Simulation summary

| compound | symmetry | functional | bulk modulus K [GPa] |
|---|---|---|---|
| ZnBeSe2 | I-42d | r2SCAN meta-GGA | 72 |
| PdMg2F6 | #136 | r2SCAN meta-GGA | 103 |
| Li2As7Te12 | #8 | r2SCAN meta-GGA | 20 |
| Mn2Ir3PdAu | Cmmm | r2SCAN meta-GGA | 203 |
| NbTe2I2 | P-1 | r2SCAN+rVV10 | 22 |
| Ir2Ni3P3 | #139 | r2SCAN meta-GGA | 191 |
| Ca3Ge2 | #148 | r2SCAN meta-GGA | 37 |
| La6Zr21C26 | Fm-3m | r2SCAN meta-GGA | 172 |
| Zr2Sc3CN4 | #166 | r2SCAN meta-GGA | 225 |
| Ti2HfKN4 | #11 | r2SCAN meta-GGA | 169 |
| TmCrO4Cl | C2/m | r2SCAN meta-GGA | 88 |
| Be10Ge3Te16 | #218 | r2SCAN+rVV10 | 46 |